2H-MoS2 (space group P63/mmc), Ti on Mo's site next to interstitial H, 2H polytype, at the measured lattice, charge -1, atom: Ti with 6 S at 2.39 to 2.42 Å, part of the defect / HSE06 ΔSCF on r2SCAN geometries (remark: such values missed their lab check, which had only other elements) / ΔEB(Ti 2p) relative to Ti_Mo (q = -2) 0.50 eV
surface reaction Si2Cl6(a) → 2 SiCl3(a) on Si-terminated CoSi2 (111) precovered with 8.1 Cl per square nanometre, in-plane cell area 1.12 nm² / harmonic transition-state theory on RPBE//rev-vdW-DF2 (remark: the surface itself rearranges; the barrier may be too high, as the path starts above the reactants' lowest state; the layer rearranges into a higher form than its reference, and a lower one may exist; only an estimate, as no saddle converged; may be too fast, as any rise to the separated fragments isn't counted; further bonds break past the saddle; the reactant is unbound in this method, so this means little) / log10(kf/s⁻¹) at 200 °C -78.6 / log10(kf/s⁻¹) at 300 °C -62.8 / log10(kf/s⁻¹) at 400 °C -51.7
4H-SiC (space group P63mc), Sc atom occupying a Si lattice site paired with C on the Si site, 4H polytype, charge -1, on the Si site with 4 C at 1.88 to 1.89 Å, atom: C with 4 C at 1.60 to 1.71 Å, part of the defect / PBEsol ΔSCF on r2SCAN geometries (remark: such values missed their lab check) / C 1s XPS chemical shift vs. the mean of all carbon sites in the defect-free crystal 2.80 eV
amorphous oxide of In and Zn in the atomic ratio 1:3, Zn atom (bonded to 4 O; to 5 O without the defect; 2.75 Å from the defect) at an O vacancy with one H 4.1 Å away (charge -1; as H on metal; the missing O was bonded to 1 In and 3 Zn; the metals nearest to the vacant site are In at 1.4 Å, Zn at 1.8 Å, Zn at 2.1 Å, Zn at 2.7 Å and Zn at 3.3 Å) / r2SCAN (remark: such values missed their lab check; a learned potential made the glass; it may ionize in a larger cell; metals trap two of the electrons, and in HSE06 such forms are almost never as stable as charge +1; the sign means little, as η is near 1) / nuclear quadrupole coupling constant C_Q of ⁶⁷Zn -20.8 MHz / asymmetry parameter of the nuclear quadrupole interaction 0.97
CH3C(O)CHCCH2* dissociating to CH3CCHCCH2* + O* on Al/Cu-terminated η2-CuAl(001) (b < c < a) / r2SCAN+rVV10//rev-vdW-DF2 (remark: not checked against measurements) / energy change of the surface reaction, each species adsorbed on its own -0.15 eV
vitreous SnO2, one Kr atom / r2SCAN on r2SCAN+rVV10 geometries (remark: not checked against measurements; a learned potential made the glass; in some cells a lower path may be missing, or what the saddle joins is unconfirmed, or one of the path's saddles is unconfirmed, so the barrier may be too low, or the top is approximate, as no saddle converged) / permeation energy barrier ΔE_perm (top of the easiest pathway through the glass, with the free gas as zero), median value for 5 cells 6.38 eV / overall diffusion barrier along the optimal minimum-energy path (MEP) through the glass, referenced to the lowest-energy site (5-cell median) 3.57 eV
HfZrO4 (space group Pc), Sr atom occupying a Hf lattice site paired with a Sc atom occupying a Hf lattice site, polar orthorhombic phase, Hf and Zr in alternate (001) planes, charge 0, spin 1/2, about C1 symmetry, nucleus: Zr with 7 O at 2.01 to 2.29 Å, 4.04 Å from the atom with the most spin / r2SCAN on HSE06 geometries (remark: a lower, rearranged state exists) / CQ(⁹¹Zr) 24.0 MHz / net spin within the atom's Voronoi cell 0.009 electrons
product complex of the gas-phase protolysis Rh(EtCp)(CO)2 + PH3 → Rh(PH2)(CO)2 + EtCpH, singlet; EtCpH: 1-ethylcyclopentadiene / ωB97X-D3(BJ) / S_rel (298 K, 1 bar, separated reactants as zero) -166.9 J/(mol K) / net charge of the first reactant fragment from Hirshfeld population analysis 0.18 e
defect complex of Sn_Ga and H near the interface of amorphous HfO2 on amorphous InGaZnO4, z = 2.4 Å into amorphous InGaZnO4, with z = 0 at interface 2 / r2SCAN (remark: one site in one model; not checked against measurements) / binding energy Eb referenced to an isolated H atom, positive for a bound state, for the Fermi level at the valence band maximum of amorphous InGaZnO4 4.53 eV / binding energy with respect to atomic H (positive = exothermic binding) at EF = EV + Eg/2 of amorphous InGaZnO4 3.77 eV / energy gain on capture of a free H atom (positive if bound), Fermi level at the a-InGaZnO4 conduction band minimum 3.02 eV
Al(CH3CH(CH2)CH3)2(Me-AMD) adsorbed on the Al/Rh-terminated RhAl(110) surface, Me-amd: N,N'-dimethylacetamidinate / optB88-vdW//rev-vdW-DF2 (remark: the same calculation in rev-vdW-DF2 missed its lab check on binding energies) / G_ads (harmonic), 10 Pa, 300 °C -0.04 eV / G_ads (harmonic), 10 Pa, 400 °C 0.31 eV
bare anatase TiO2(101), C atom (bonded to 2 H, C and S) of intact adsorbed BuSH, coverage 0.86 per nm² / r2SCAN ΔSCF on r2SCAN+rVV10 geometries (remark: not checked against measurements) / core-level C 1s binding-energy shift (relative to C bonded to 2 H, C and S in gaseous BuSH) -0.38 eV / initial-state part of the C 1s shift (relative to C bonded to 2 H, C and S in gaseous BuSH) 0.86 eV / final-state (screening) part of the C 1s shift (relative to C bonded to 2 H, C and S in gaseous BuSH) -1.24 eV
rock-salt MgO, S atom occupying an O lattice site, charge +3, spin 1/2, about C1 symmetry, nucleus: O with 6 Mg at 2.08 to 2.17 Å, 3.35 Å from the atom with the most spin / r2SCAN on HSE06 geometries (remark: this charge is never the stable one; in a test radical the isotropic part was over 25% off the all-electron value) / ¹⁷O isotropic hyperfine coupling constant -2.65 MHz / A_dip(¹⁷O) (A∥ = A_iso + 2A_dip) -3.49 MHz